First-principles data

- CaH₂O₂ (P3̄m1): r2SCAN lattice constant a 3.584 Å, lattice constant c 4.837 Å; vs experimental value: a = 3.58 Å
- Cu₂BaSb₂Se₆ (P1̄): HSE06 lattice constant a 6.116 Å, lattice constant b 7.334 Å, lattice constant c 8.872 Å, density 4.543 g/cm³, mean distance to the nearest neighbour 2.518 Å, shortest distance between two atoms 2.391 Å
- Ge₂N₂O (Cmc2₁), P_N, 6.25% P substitution: HSE06 lattice constant a 9.370 Å, lattice constant b 5.814 Å, lattice constant c 5.182 Å, mean distance from the doped site to its 3 nearest neighbours 2.240 Å, change in volume per atom 1.552 %
- Ca₃Pd₉B₂Sn (P3̄m1), Na_Ca (12-fold site), sublattice concentration 1/6: r2SCAN lattice constant a 5.816 Å, lattice constant c 9.043 Å, mean distance from the doped site to its 12 nearest neighbours 2.915 Å, change in volume per atom -0.909 %
- Co₃FeY₂Si₄ (P4̄m2), Rh_Co (site 2 of 3), sublattice concentration 1/12: r2SCAN lattice constant a 3.893 Å, lattice constant c 9.650 Å, mean distance from the doped site to its 4 nearest neighbours 2.334 Å, change in volume per atom 0.835 %
- Co₆MnP₄ (P6̄m2): r2SCAN lattice constant a 6.482 Å, lattice constant c 3.320 Å
- Zr6CO2, (10-10) film, about 15 Å thick (on the ordered crystal's own axes): PBEsol lattice constant a 5.185 Å, lattice constant b 5.626 Å, mean distance to the nearest neighbour 2.228 Å, height between the outermost atoms 12.73 Å
- Ti3AuC (Pm-3m), Mg substituting for Ti, 1 in 21: r2SCAN lattice constant a 4.167 Å, mean distance from the doped site to its 2 nearest neighbours 2.121 Å, change in volume per atom 0.289 %
- AuPtTi (I4mm): r2SCAN lattice constant a 3.358 Å, lattice constant c 8.585 Å, density 15.09 g/cm³, mean distance to the nearest neighbour 2.701 Å, shortest distance between two atoms 2.682 Å
- Al₆In₂AsSb₇ (P3m1): r2SCAN lattice constant a 4.381 Å, lattice constant c 28.87 Å
- triclinic Mo₂Ag₂O₇, Mn_Ag (5-fold site), sublattice concentration 1/8: r2SCAN lattice constant a 6.011 Å, lattice constant b 7.484 Å, lattice constant c 7.551 Å, mean distance from the doped site to its 5 nearest neighbours 2.112 Å, change in volume per atom -0.332 %
- CoNi3Al4 (Pmmm): r2SCAN lattice constant a 2.818 Å, lattice constant b 4.056 Å, lattice constant c 8.120 Å
- Fe₂SrSe₄ (I4/m): r2SCAN lattice constant a 7.996 Å, lattice constant c 5.428 Å, density 4.930 g/cm³, mean distance to the nearest neighbour 2.474 Å, mean distance from Sr to its 12 nearest neighbours 3.640 Å
- Sc₂SbBi (Pbcm), Ge_Bi, sublattice concentration 1/8: r2SCAN lattice constant a 8.355 Å, lattice constant b 7.227 Å, lattice constant c 7.005 Å, mean distance from the doped site to its 6 nearest neighbours 2.847 Å, change in volume per atom -1.374 %
- Sn₂ReMoS₈ (P1): r2SCAN+rVV10 lattice constant a 3.332 Å, lattice constant b 6.196 Å, lattice constant c 12.39 Å
- Sn₂Pb₃SeTe₄ (I4/mmm): HSE06 lattice constant a 4.521 Å, lattice constant c 31.93 Å, density 7.372 g/cm³, mean distance to the nearest neighbour 3.148 Å, shortest distance between two atoms 3.041 Å
- post-perovskite MgGeO₃ (Cmcm), Ta_Mg, sublattice concentration 1/6: r2SCAN lattice constant a 3.168 Å, lattice constant b 9.771 Å, lattice constant c 7.020 Å, mean distance from the doped site to its 8 nearest neighbours 2.145 Å, change in volume per atom 16.20 %
- β-AlAgO₂, Co_Ag, sublattice concentration 1/8: r2SCAN lattice constant a 5.415 Å, lattice constant b 6.898 Å, lattice constant c 5.373 Å, mean distance from the doped site to its 4 nearest neighbours 2.091 Å, change in volume per atom -1.488 %
- Nb₂Te (P4/nmm): r2SCAN+D3(BJ) lattice constant a 3.472 Å, lattice constant c 10.61 Å
- Lu₃YLa₂O₉ (P3m1), Ba_Lu (site 2 of 3), sublattice concentration 1/9: r2SCAN lattice constant a 3.770 Å, lattice constant c 17.61 Å, change in volume per atom 2.757 %
- NiAs-type TiSe (P6₃/mmc), I_Se, sublattice concentration 1/18: r2SCAN lattice constant a 3.452 Å, lattice constant c 6.773 Å, mean distance from the doped site to its 6 nearest neighbours 2.839 Å, change in volume per atom 1.890 %
- ZnN₆ (P1): HSE06 lattice constant a 5.782 Å, lattice constant b 6.289 Å, lattice constant c 7.277 Å
- Al₃GaIn₄N₈ (P3m1): r2SCAN lattice constant a 3.326 Å, lattice constant c 21.84 Å
- Rh₃V (Pm3̄m), Au_Rh, sublattice concentration 1/24: r2SCAN lattice constant a 3.784 Å, mean distance from the doped site to its 12 nearest neighbours 2.721 Å, change in volume per atom 0.798 %